First-principles data

| Crystal | Functional | Remark | Result |
|---|---|---|---|
| film of Hf$_3$Te$_2$(001) on bcc W(110) | r²SCAN+rVV10 | - | work of separation 1.48 J/m^2; shortest nearest-neighbour distance across the interface 2.62 Å; V$_{CPD}$ -0.842 eV |
| Ca$_2$SiO$_4$(010)/BaTiSi$_3$O$_9$(11$\bar{2}$0) junction | r²SCAN+rVV10 with HSE06 band edges | - | band offset VBM(film) − VBM(substrate) 0.662 eV; band offset CBM(film) − CBM(substrate) 1.52 eV |
| R-3m LaCuO2(01-12) on C2/m Al2O3(100) | r²SCAN+rVV10 | - | work of separation 0.857 J/m^2; shortest nearest-neighbour distance across the interface 1.92 Å; interface dipole potential step ΔV -0.911 eV |
| film of Au(100) on MnO$_2$(100) | r²SCAN+rVV10 | this method failed a lab check: work of separation | work of separation 1.24 J/m^2 |
| KTaO$_3$(110)/Pt(001) interface | r²SCAN+rVV10 with HSE06 band edges | - | Schottky barrier Φ$_n$ 0.439 eV |
| film of W$_2$B(001) on Zr$_5$Al$_3$C(10$\bar{1}$0) | r²SCAN+rVV10 | - | work of separation 4.52 J/m^2; shortest nearest-neighbour distance across the interface 2.59 Å; V$_{CPD}$ 0.453 eV |
| film of NbAs$_2$(001) on MgGeO$_3$(010) | r²SCAN+rVV10 | - | shortest nearest-neighbour distance across the interface 2.21 Å; interface dipole potential step ΔV 0.442 eV |
| LaCuO$_3$(10$\bar{1}$4)/AlInP$_2$(112) [zincblende (110)] | r²SCAN+rVV10 with HSE06 band edges | this method failed a lab check: a barrier's change between two metals on one substrate | Schottky barrier Φ$_n$ 1.24 eV; Schottky barrier Φ$_p$ 0.943 eV |
| LiZnP(110)/tetragonal BaTiO$_3$(110) junction | r²SCAN+rVV10 with HSE06 band edges | - | band offset VBM(film) − VBM(substrate) 3.11 eV; band offset CBM(film) − CBM(substrate) 1.68 eV |
| I4/mmm In(101) on P-3m1 PtTe2(0001) | r²SCAN+rVV10 | - | work of separation 0.690 J/m^2; shortest nearest-neighbour distance across the interface 3.09 Å; V$_{CPD}$ -0.533 eV |
| BaS(100)/Si(110) junction, coincidence cell 4 | r²SCAN+rVV10 with HSE06 band edges | - | band offset VBM(film) − VBM(substrate) -2.35 eV; band offset CBM(film) − CBM(substrate) -0.396 eV |
| Co2Si (101) on top of RbLaS2 (10-14), fit 2 | r²SCAN+rVV10 | - | shortest nearest-neighbour distance across the interface 2.21 Å; interface dipole potential step ΔV 2.65 eV |
| vertical MoTeS/MgPSe$_3$ heterostructure of monolayers | HSE06 with r²SCAN's spin-orbit shift | - | computed band gap E$_g$ of the bottom layer 3.04 eV; computed band gap E$_g$ of the top layer 1.49 eV |
| P4/nmm NdSF(001) on F-43m GaAs(110), fit 2 | r²SCAN+rVV10 with HSE06 band edges | 4f levels left out | band offset VBM(film) − VBM(substrate) -2.01 eV; band offset CBM(film) − CBM(substrate) -1.26 eV |
| Pm-3m VTc(110) on P63/mmc Ti2AlC(0001) | r²SCAN+rVV10 | - | work of separation 5.27 J/m^2; shortest nearest-neighbour distance across the interface 2.59 Å; V$_{CPD}$ -0.0195 eV |
| film of Nb$_6$C$_5$(021) on ZnSe(110) | r²SCAN+rVV10 | - | shortest nearest-neighbour distance across the interface 2.01 Å; interface dipole potential step ΔV -1.15 eV |